Computed values

rev-vdW-DF2 gives an ordered monolayer of the thiol C18H38S (R-SH → RS* + H*, R = octadecyl, H* on a surface anion) on bare α-Al2O3(0001) (5.11 molecules per nm², 1 per cell) (remark: this kind of calculation missed its lab check; such changes were mostly too negative) a change in work function after coating, taken as the vacuum-level step with band bending neglected of 0.65 eV.
optB88-vdW on rev-vdW-DF2 geometries gives an ordered monolayer of the thiol C12H26S (R-SH → RS* + ½ H2, R = dodecyl) on adsorbate-free W2N(001) (tetragonal, β-Mo2N prototype) (5.46 molecules per nm², 1 per cell) (remark: this kind of calculation missed its lab check; such changes were mostly too negative; noisy by about 0.05 eV) a work function change upon coating of -0.84 eV.
optB88-vdW on rev-vdW-DF2 geometries gives an ordered monolayer of the phosphonic acid C12H11O3P (R-PO(OH)2 → RPO3H* + H*, R = biphenyl-4-yl, H* on a surface anion) on bare wurtzite ZnO(10-10) (2.39 molecules per nm², 2 per cell) (remark: this kind of calculation missed its lab check; such changes were mostly too negative; protons moved, so the layer isn't quite the equation's product) a change in work function after coating, taken as the vacuum-level step with band bending neglected of -0.10 eV.
optB88-vdW on rev-vdW-DF2 geometries predicts that an ordered monolayer of the phosphonic acid C6H6F9O3P (R-PO(OH)2 → RPO3H* + H*, R = 1H,1H,2H,2H-perfluorohexyl, H* on a surface anion) on unmodified WO3(001) in the monoclinic phase (1.84 molecules per nm², 1 per cell) (remark: this kind of calculation missed its lab check; such changes were mostly too negative; protons moved, so the layer isn't quite the equation's product) has a change in work function after coating, taken as the vacuum-level step with band bending neglected of -0.48 eV.
r²SCAN+rVV10 on rev-vdW-DF2 geometries gives an ordered monolayer of the amine C6H7N (R-NH2 → RNH2*, R = phenyl) on bare CoSi2(111), ending in a Si-Co-Si trilayer (3.28 molecules per nm², 2 per cell) (remark: this kind of calculation missed its lab check; such changes were mostly too negative; not every molecule is bonded to the surface) a work function change upon coating of -1.70 eV.
r²SCAN+rVV10 on rev-vdW-DF2 geometries gives an ordered monolayer of the alkyne C14H26 (R-C≡CH → RCC* + ½ H2, R = dodecyl) on bare Pt(111) (4.28 molecules per nm², 2 per cell) (remark: this kind of calculation missed its lab check; such changes were mostly too negative) a work function change upon coating of -2.50 eV.
rev-vdW-DF2 gives an ordered monolayer of the amine C18H39N (R-NH2 → RNH2*, R = octadecyl) on clean gold (111) surface (4.58 molecules per nm², 1 per cell) (remark: this kind of calculation missed its lab check; such changes were mostly too negative; without the herringbone reconstruction) a work function change upon coating of -2.65 eV.
rev-vdW-DF2 gives an ordered monolayer of the phosphonic acid C6H7O3P (R-PO(OH)2 → RPO3H* + H*, R = phenyl, H* on a surface anion) on pristine (010) surface of β-Ga2O3 (4.37 molecules per nm², 3 per cell) (remark: this kind of calculation missed its lab check; such changes were mostly too negative; protons moved, so the layer isn't quite the equation's product) a change in work function after coating, taken as the vacuum-level step with band bending neglected of -1.35 eV.
optB88-vdW on rev-vdW-DF2 geometries predicts that an ordered monolayer of the thiol C8H18S (R-SH → RS* + ½ H2, R = octyl) on clean RuAl(110) surface (3.99 molecules per nm², 1 per cell) (remark: this kind of calculation missed its lab check; r2SCAN+rVV10's magnetism here may be an artefact; such changes were mostly too negative; noisy by about 0.05 eV) has a work function change upon coating of -1.20 eV.
r²SCAN+rVV10 on rev-vdW-DF2 geometries predicts that an ordered monolayer of the amine C18H39N (R-NH2 → RNH2*, R = octadecyl) on clean ruthenium (0001) surface (5.29 molecules per nm², 1 per cell) (remark: this kind of calculation missed its lab check; such changes were mostly too negative) has a work function change upon coating of -3.27 eV.
rev-vdW-DF2 gives an ordered monolayer of the phosphonic acid C8H19O3P (R-PO(OH)2 → RPO3H* + ½ H2, R = octyl) on clean rhodium (111) surface (3.22 molecules per nm², 1 per cell) (remark: this kind of calculation missed its lab check; such changes were mostly too negative) a work function change upon coating of -1.44 eV.
optB88-vdW on rev-vdW-DF2 geometries predicts that an ordered monolayer of the sulfonic acid C4H10O3S (R-SO3H → RSO3* + ½ H2, R = butyl) on bare Ni(111) (3.85 molecules per nm², 1 per cell) (remark: this kind of calculation missed its lab check; such changes were mostly too negative; noisy by about 0.05 eV) has a work function change upon coating of -0.44 eV.
rev-vdW-DF2 gives an ordered monolayer of the sulfonic acid C4H10O3S (R-SO3H → RSO3* + H*, R = butyl, H* on a surface anion) on bare tetragonal SrTiO3(001), TiO2-ended (3.3 molecules per nm², 1 per cell) (remark: this kind of calculation missed its lab check; such changes were mostly too negative) a change in work function after coating, taken as the vacuum-level step with band bending neglected of 0.56 eV.
rev-vdW-DF2 predicts that an ordered monolayer of the carboxylic acid C19H38O2 (R-COOH → RCOO* + H*, R = octadecyl, H* on a surface anion) on bare AlN(10-10) (3.24 molecules per nm², 1 per cell) (remark: this kind of calculation missed its lab check; such changes were mostly too negative) has a change in work function after coating, taken as the vacuum-level step with band bending neglected of -1.49 eV.
optB88-vdW on rev-vdW-DF2 geometries gives an ordered monolayer of the phosphonic acid C8H19O3P (R-PO(OH)2 → RPO3* + H2, R = octyl) on clean aluminum (111) surface (4.15 molecules per nm², 2 per cell) (remark: this kind of calculation missed its lab check; such changes were mostly too negative; noisy by about 0.05 eV; a thicker slab binds a little more weakly) a work function change upon coating of -1.05 eV.
r²SCAN+rVV10 on rev-vdW-DF2 geometries predicts that an ordered monolayer of the alcohol C18H38O (R-OH → RO* + H*, R = octadecyl, H* on a surface anion) on clean GaN(10-10) surface (2.43 molecules per nm², 2 per cell) (remark: this kind of calculation missed its lab check; such changes were mostly too negative) has a change in work function after coating, taken as the vacuum-level step with band bending neglected of -0.21 eV.
BEEF-vdW on rev-vdW-DF2 geometries gives an ordered monolayer of the alcohol C8H18O (R-OH → RO* + H*, R = octyl, H* on a surface anion) on bare RuO2(110) (5.1 molecules per nm², 2 per cell) (remark: this kind of calculation missed its lab check; r2SCAN+rVV10's magnetism here may be an artefact; such changes were mostly too negative; protons moved, so the layer isn't quite the equation's product; without spin, though the layer may be magnetic) a work function change upon coating of -1.29 eV.
rev-vdW-DF2 predicts that an ordered monolayer of the carboxylic acid C12H24O3 (R-COOH → RCOO* + ½ H2, R = 11-hydroxyundecyl) on bare Ta(110) (3.72 molecules per nm², 2 per cell) (remark: this kind of calculation missed its lab check; such changes were mostly too negative; a carboxylate has bent over, and binds through its carbon too) has a work function change upon coating of -1.08 eV.
BEEF-vdW on rev-vdW-DF2 geometries gives an ordered monolayer of the phosphonic acid C7H9O3P (R-PO(OH)2 → RPO3H* + ½ H2, R = benzyl) on clean NiAl(110) surface (4.33 molecules per nm², 2 per cell) (remark: this kind of calculation missed its lab check; such changes were mostly too negative) a work function change upon coating of -1.61 eV.
r²SCAN+rVV10 on rev-vdW-DF2 geometries gives an ordered monolayer of the phosphonic acid C8H19O3P (R-PO(OH)2 → RPO3H* + ½ H2, R = octyl) on clean copper (110) surface (3.19 molecules per nm², 2 per cell) (remark: this kind of calculation missed its lab check; such changes were mostly too negative; a thicker slab binds a little more weakly) a work function change upon coating of -1.12 eV.
r²SCAN+rVV10 on rev-vdW-DF2 geometries gives an ordered monolayer of the thiol C11H25NS (R-SH → RS* + ½ H2, R = 11-aminoundecyl) on clean silver (111) surface (5.56 molecules per nm², 2 per cell) (remark: this kind of calculation missed its lab check; without the metal adatoms that real thiolates bind; such changes were mostly too negative) a work function change upon coating of -1.20 eV.
optB88-vdW on rev-vdW-DF2 geometries predicts that an ordered monolayer of the carboxylic acid C12H25NO2 (R-COOH → RCOO* + ½ H2, R = 11-aminoundecyl) on bare TiN(100) (3.2 molecules per nm², 2 per cell) (remark: this kind of calculation missed its lab check; such changes were mostly too negative; noisy by about 0.05 eV) has a work function change upon coating of 0.35 eV.
BEEF-vdW on rev-vdW-DF2 geometries gives an ordered monolayer of the amine C18H39N (R-NH2 → RNH2*, R = octadecyl) on clean rhenium (0001) surface (4.36 molecules per nm², 2 per cell) (remark: this kind of calculation missed its lab check; such changes were mostly too negative) a work function change upon coating of -2.87 eV.
optB88-vdW on rev-vdW-DF2 geometries gives an ordered monolayer of the carboxylic acid C11H5F17O2 (R-COOH → RCOO* + ½ H2, R = 1H,1H,2H,2H-perfluorodecyl) on Ta-terminated (0001) face of θ-TaN (3.84 molecules per nm², 2 per cell) (remark: this kind of calculation missed its lab check; such changes were mostly too negative; noisy by about 0.05 eV; a carboxylate has bent over, and binds through its carbon too) a work function change upon coating of -0.49 eV.